* BeCdHgS3 (11-20) surface (space group P3m1), 5.8 Å slab: MACE-MPA-0 (machine-learned potential) surface energy γ 0.18 J m-2